DFT results

## C₈H₂₀AlN₃ (P1̄)
r²SCAN+rVV10 results
electron mass (at 16° from [110]): 0.70 m_e
electron mass (at 8° from [1−11]): 0.85 m_e
electron mass (at 14° from [10−1]): 1.1 m_e

## K2HgMnCl6 (P-1)
r²SCAN+U+rVV10 results
electron mass (at 20° from the normal to the ac plane): 0.46 m_e
electron mass (at 9° from [101]): 0.52 m_e
electron mass (at 19° from [1−1−1]): 0.56 m_e

## Li₆Mn₂O₇ (lithium manganese oxide) (P1̄)
r²SCAN+U results
electron mass (at 23° from the normal to the ac plane): 5.6 m_e
electron mass (at 20° from a): 10 m_e
electron mass (at 21° from the normal to the ab plane): 22 m_e

## CdGaTaO₅ (cadmium gallium tantalum oxide) (C2/c)
DFT (r2SCAN) results
electron mass (at 4° from the normal to the bc plane): 0.33 m_e
electron mass (along b): 0.43 m_e
electron mass (at 4° from c): 0.59 m_e

## Cs₃InV₂Cl₉ (cesium indium vanadium chloride) (C2/m)
r²SCAN+U+rVV10 results
electron mass (at 18° from [101]): 11 m_e

## K₂GaSbBr₆ (R3)
r²SCAN+rVV10 results
electron mass (in the ab plane): 0.54 m_e
electron mass (along c): 0.53 m_e

## C₈H₂₀Cl₄N₂Pb (P2₁/c)
r²SCAN+rVV10 results
electron mass (along b): 0.40 m_e
electron mass (along c): 0.44 m_e

## CsCuTiSe₃ (cesium copper titanium selenide) (P2₁/m)
r²SCAN+rVV10 results
electron mass (along b): 0.47 m_e
electron mass (along [10−1]): 3.7 m_e
electron mass (at 7° from [101]): 7.0 m_e

## C₁₀H₉Cl₂NO₃ (P1̄)
r²SCAN+rVV10 results
electron mass (at 9° from the normal to the bc plane): 2.1 m_e
electron mass (at 9° from b): 5.9 m_e
electron mass (at 7° from the normal to the ab plane): 49 m_e

## BaLaCuS₃ (barium lanthanum copper sulfide) (Pnma)
DFT (r2SCAN) results
electron mass (along b): 0.45 m_e
electron mass (along a): 0.74 m_e
electron mass (along c): 1.1 m_e

## BaCaSn intermetallic (P6₃mc)
DFT (r2SCAN) results
electron mass (in the ab plane): 0.22 m_e
electron mass (along c): 0.43 m_e

## ZnGaAlSe₄ (zinc gallium aluminum selenide) (I4̄)
DFT (r2SCAN) results
electron mass (in the ab plane): 0.18 m_e
electron mass (along c): 0.27 m_e